Simulation summary

## Sr3Au3In8 (Immm)
DFT-r2SCAN results
states at the Fermi level per eV per atom of its element (Sr 4d): 0.44
states at the Fermi level per eV per atom of its element (Au 5d): 0.072
states at the Fermi level per eV per atom of its element (In 5s): 0.067
states at the Fermi level per eV per atom of its element (In 5p): 0.30

## Br5Cs2LiTl (Cmc21, #36)
r2SCAN+rVV10 results
states at the Fermi level per eV per atom of its element (Tl 6s): 0.29
states at the Fermi level per eV per atom of its element (Tl 6p): 0.040
states at the Fermi level per eV per atom of its element (Br 4p): 0.089

## Ba2P3Pd (P21/c, #14)
r2SCAN+rVV10 results
states at the Fermi level per eV per atom of its element (Ba 5d): 0.27
states at the Fermi level per eV per atom of its element (Pd 4d): 0.32
states at the Fermi level per eV per atom of its element (P 3p): 0.45

## Y2Ni2Pt5Zn (P4/mbm)
DFT-r2SCAN results
states at the Fermi level per eV per atom of its element (Y 4d): 0.29
states at the Fermi level per eV per atom of its element (Ni 3d): 0.89
states at the Fermi level per eV per atom of its element (Pt 5d): 0.40
states at the Fermi level per eV per atom of its element (Zn 3d): 0.010

## SSc6Se3Si2 (C2/m, #12)
DFT-r2SCAN results
states at the Fermi level per eV per atom of its element (Sc 3d): 0.55
states at the Fermi level per eV per atom of its element (Si 3p): 0.094
states at the Fermi level per eV per atom of its element (Se 4p): 0.061
states at the Fermi level per eV per atom of its element (S 3p): 0.042

## AlN3Ti4 (P63/mmc, #194)
DFT-r2SCAN results
states at the Fermi level per eV per atom of its element (Al 3p): 0.025
states at the Fermi level per eV per atom of its element (Ti 3d): 0.27
states at the Fermi level per eV per atom of its element (N 2p): 0.018

## Pd5Ti3 (Ibam, #72)
DFT-r2SCAN results
states at the Fermi level per eV per atom of its element (Ti 3d): 1.13
states at the Fermi level per eV per atom of its element (Pd 4d): 0.16

## AuMg5Pt4 (P4/mmm, #123)
DFT-r2SCAN results
states at the Fermi level per eV per atom of its element (Pt 5d): 0.11
states at the Fermi level per eV per atom of its element (Au 5d): 0.054

## YScAgGa (F-43m)
DFT-r2SCAN results
states at the Fermi level per eV per atom of its element (Y 4d): 0.81
states at the Fermi level per eV per atom of its element (Sc 3d): 1.07
states at the Fermi level per eV per atom of its element (Ag 4d): 0.067
states at the Fermi level per eV per atom of its element (Ga 4s): 0.015
states at the Fermi level per eV per atom of its element (Ga 4p): 0.11

## Ta2MoB2 (P4/mbm)
DFT-r2SCAN results
states at the Fermi level per eV per atom of its element (Ta 5d): 0.21
states at the Fermi level per eV per atom of its element (Mo 4d): 0.44
states at the Fermi level per eV per atom of its element (B 2p): 0.069

## ScAgIn (P-6m2)
DFT-r2SCAN results
states at the Fermi level per eV per atom of its element (Sc 3d): 1.13
states at the Fermi level per eV per atom of its element (Ag 4d): 0.056
states at the Fermi level per eV per atom of its element (In 5s): 0.022
states at the Fermi level per eV per atom of its element (In 5p): 0.33

## BaZn5 (P6/mmm)
DFT-r2SCAN results
states at the Fermi level per eV per atom of its element (Ba 5d): 0.86
states at the Fermi level per eV per atom of its element (Zn 3d): 0.007